RPBE//r²SCAN+rVV10 predicts that the reaction SiMe2(nBu)(NMe2) → SiMe2(nBu)* + NMe2* (SiMe2(nBu)(NMe2) = butyl(dimethylamino)dimethylsilane) on bare Ru(0001) (1.01 nm² cell) (remark: not checked against measurements) has an energy of the adsorbed products relative to the separated reactants, with surface annealing of 0.66 eV.
HSE06-D3(BJ)//r²SCAN+rVV10 with a CCSD(T) cluster correction predicts that the etch step (*O)2SiF(OH) + HF(g) + NH3(g) → (*O)2SiF2 + H2O(g) + NH3(g) (HF replacing OH, with NH3 as the proton's relay) on α-quartz SiO2(0001) slab at a geminal hydroxyl coverage of 9.7 OH/nm² (1.44 nm² supercell) (remark: not checked against measurements) has a reaction energy ΔEr (free reactants → free products) of 0.09 eV, a reaction energy from separated reactants to adsorbed products of -0.62 eV and a ΔE for desorbing both volatile reaction products of 0.71 eV.